Computed values

r²SCAN+rVV10 predicts that a neutral S atom on Ge's site in clean (111) surface of germanium in its 2×2 adatom reconstruction (surface supercell of 1.66 nm²) (remark: the dopant has lost some of that site's bonds) has a mean length of the S atom's bonds to the host (in an adatom's place) of 2.57 Å.

r²SCAN+rVV10 gives a neutral S atom on As's site in (2×2) reconstruction of clean GaAs(111)A (surface supercell of 1.66 nm²) a mean length of the S atom's bonds to the host (in the second atomic layer (a threefold site)) of 2.36 Å, a mean S–host nearest-neighbor distance in the fourth atomic layer of 2.47 Å and an average S–host bond length for S in the sixth atomic layer of 2.46 Å.